Calculated properties

amorphous SiO2 surface carrying 4.1 × 10¹⁴ OH/cm², band of the antisymmetric Si-O stretch of O bonded to two Si (one mode per cell) at the reacting site before the step O-H* + O-SiCl3* → (O)2SiCl2* + HCl (earlier: SiCl4 binds at O-H and loses Cl as HCl), 1.5 nm² supercell | rev-vdW-DF2 (remark: such values missed their lab check in r2SCAN+rVV10; one small patch, and a learned potential made the glass) | harmonic wavenumber 1073 cm-1
otherwise H-passivated Si(001)-(2×1) surface, band of the scissor of AsH2 bonded to Ge (one mode per cell) at the reacting site after the step AsH3(g) → AsH2* + H* (at the two atoms of one dimer (bare Ge and bare Ge)), 2.4 nm² supercell | r2SCAN+rVV10 (remark: the product may have lower forms) | harmonic wavenumber 975 cm-1 | harmonic wavenumber with D in place of H 694 cm-1
orthorhombic Hf1 O2 (No. 29), pair made of a H interstitial and Al substituting for Hf, charge -2, C1 symmetry, local vibrational mode: the 3rd highest of 3 | PBEsol at r2SCAN's lattice | harmonic wavenumber (96-site cell, one k-point) 1066 cm-1
diamond-cubic Ge (Fd-3m), B on Ge's site next to Sn on Ge's site, at the measured lattice, charge -1, C3v symmetry, local vibrational mode: the highest of 2, 2-fold degenerate | r²SCAN | harmonic wavenumber 552 cm-1 | harmonic wavenumber (64-site cell, one k-point) 567 cm-1 | harmonic wavenumber (¹⁰B in place of ¹¹B at the defect's B) 577 cm-1
gaseous RuF2⁺, quartet, cation of: ruthenium difluoride | ωB97X-D3(BJ) | harmonic wavenumber (mode 1 of 4 in ascending order) 144 cm-1 | harmonic wavenumber (mode 2 of 4 in ascending order) 148 cm-1 | harmonic wavenumber (mode 3 of 4 in ascending order) 762 cm-1 | harmonic wavenumber (mode 4 of 4 in ascending order) 794 cm-1
beta-Si3N4 (No. 176), pair made of a Si-on-N antisite defect and Al substituting for Si, charge +2, C1 symmetry, local vibrational mode: the highest of 3, mostly of atoms other than the defect's Al, in a phonon gap | HSE06 at r2SCAN's lattice (remark: its lab check passed, but had no case like this) | harmonic wavenumber 819 cm-1
sapphire (Al2O3), pair made of the O self-interstitial and the O self-interstitial, charge 0, C2 symmetry, local vibrational mode: the highest of 4 found about its light atoms | r²SCAN (remark: its lab check passed, but had no case like this; the structure may be metastable in r2SCAN) | harmonic wavenumber 1268 cm-1 | harmonic wavenumber (¹⁸O in place of ¹⁶O at both of the defect's O) 1233 cm-1
B4 ZnO, pair made of F substituting for O and Cu substituting for Zn, charge +1, Cs symmetry, local vibrational mode: the 2nd highest of 2, in a phonon gap | RPBE at r2SCAN's lattice (remark: its lab check passed, but had no case like this) | harmonic wavenumber 295 cm-1
monoclinic Hf1 O4 Zr1 (No. 7), pair made of a H interstitial and Ta substituting for Hf, polar orthorhombic phase, Hf and Zr in alternate (001) planes, charge 0, C1 symmetry, local vibrational mode: the 2nd highest of 3 | HSE06 at r2SCAN's lattice | harmonic wavenumber 1279 cm-1
uncovered (0001) face of ruthenium, band of the symmetric C-H stretch of CH3 bonded to C (one mode per cell) at the reacting site after the step EtSH → SEt* + H* (EtSH dissociates at a bond to H), 1.0 nm² supercell | r2SCAN+rVV10 (remark: such values missed their lab check in r2SCAN+rVV10; the product may have lower forms) | harmonic wavenumber 3012 cm-1 | anharmonic wavenumber (Morse estimate) 2883 cm-1 | harmonic wavenumber with D in place of H 2163 cm-1
4H-SiC, pair made of an O interstitial and Cl substituting for C, 4H polytype, charge -1, Cs symmetry, local vibrational mode: the only one found about its light atoms | RPBE at r2SCAN's lattice (remark: further local modes may be missing) | harmonic wavenumber 1021 cm-1
gaseous SiOFBr⁺, doublet, cation of: bromofluorooxosilicon | ωB97X-D3(BJ) | harmonic wavenumber (mode 1 of 6 in ascending order) 176 cm-1 | harmonic wavenumber (mode 2 of 6 in ascending order) 241 cm-1 | harmonic wavenumber (mode 3 of 6 in ascending order) 283 cm-1 | harmonic wavenumber (mode 4 of 6 in ascending order) 505 cm-1 | harmonic wavenumber (mode 5 of 6 in ascending order) 963 cm-1 | harmonic wavenumber (mode 6 of 6 in ascending order) 1109 cm-1
gaseous RuCl2Br, name: bromodichlororuthenium | ωB97X-D3(BJ) | harmonic wavenumber (mode 1 of 6 in ascending order) 75 cm-1 | harmonic wavenumber (mode 2 of 6 in ascending order) 76 cm-1 | harmonic wavenumber (mode 3 of 6 in ascending order) 106 cm-1 | harmonic wavenumber (mode 4 of 6 in ascending order) 310 cm-1 | harmonic wavenumber (mode 5 of 6 in ascending order) 391 cm-1 | harmonic wavenumber (mode 6 of 6 in ascending order) 444 cm-1
AlN(10-10) fully covered with Al–NH2 and N–H groups (one adsorbate per top-layer Al or N), band of the antisymmetric N-H stretch of weakly hydrogen-bonded NH2 bonded to Al (3 modes per cell) at the reacting site before the step N-H* + Hf(NEtMe)4 → N-Hf(NEtMe)3* + HNEtMe, 0.9 nm² supercell | rev-vdW-DF2 | harmonic wavenumber (intensity-weighted mean) 3444 cm-1